DFT results

At the r2SCAN+rVV10 level, rhombohedral Li$_2$C$_6$I (R3m) shows a density ρ of 3.10 g/cm3, an energy above the convex hull of competing phases of 10 meV atom⁻¹, an E$_{coh}$ per atom of 5.98 eV per atom and a density of states at the Fermi level of 0.19 per eV per atom.

At the r2SCAN level, MgPdSn (F-43m) (species: O2) shows an energy liberated on incorporation of O$_2$ of 10.95 eV per molecule and a first-step gravimetric O$_2$ capacity of 2.1 %.